DFT (r2SCAN) run on LuZnGe in P6_3/mmc, No. 194, cell parameters taken from LaZnGe finished: elastic constant C33 = 69.96 GPa, elastic constant C44 = 18.59 GPa, Poisson's ratio (Hill average) = 0.187, longitudinal speed of sound in a polycrystal = 3.186 km/s, transverse speed of sound in a polycrystal = 1.976 km/s, elastic Debye temperature = 227.6 K
vdW-DF2 run on Sc4AlSeS2 in P2/m, No. 10 finished: density of states within about 0.2 eV of the Fermi level = 0.494 states/eV per atom